Task: estimate the r2SCAN+SOC result for Fr2ZnFe(CN)6 [Fm-3m].
Answer: valence spin splitting 0.00 meV, valence spin splitting coefficient α 0.00 eV Å, conduction spin splitting 0.00 meV and conduction spin splitting coefficient α 0.00 eV Å

Task: estimate the r2SCAN+SOC result for (N2H6)(C2O2N8) [P-1].
Answer: valence spin splitting 0.00 meV, valence spin splitting coefficient α 0.00 eV Å, conduction spin splitting 0.00 meV and conduction spin splitting coefficient α 0.00 eV Å

Task: estimate the r2SCAN+SOC result for TlH2I [Pmmn].
Answer: valence spin splitting 0.00 meV, valence spin splitting coefficient α 0.00 eV Å, conduction spin splitting 0.00 meV and conduction spin splitting coefficient α 0.00 eV Å

Task: estimate the r2SCAN+SOC result for Li5Ca9(BO3)7F2 [P1].
Answer: valence spin splitting 0.00 meV and conduction spin splitting 0.00 meV

Task: estimate the r2SCAN+SOC result for C13H14N2O2 [P-1].
Answer: valence spin splitting 0.00 meV, valence spin splitting coefficient α 0.00 eV Å, conduction spin splitting 0.00 meV and conduction spin splitting coefficient α 0.00 eV Å

Q: What does r2SCAN+SOC give for Sr2ZnZrS5 [Cmc21]?
A: The valence spin splitting is 0.00 meV, the valence spin splitting coefficient α is 0.05 eV Å and the conduction spin splitting is 0.00 meV.

Q: What does r2SCAN+SOC give for C8H7BrO4 [P21/c]?
A: The valence spin splitting is 0.00 meV, the valence spin splitting coefficient α is 0.00 eV Å, the conduction spin splitting is 0.00 meV and the conduction spin splitting coefficient α is 0.00 eV Å.

Task: estimate the r2SCAN+SOC result for KAu(SO4)2 [P-1].
Answer: valence spin splitting 0.00 meV, valence spin splitting coefficient α 0.00 eV Å, conduction spin splitting 0.00 meV and conduction spin splitting coefficient α 0.00 eV Å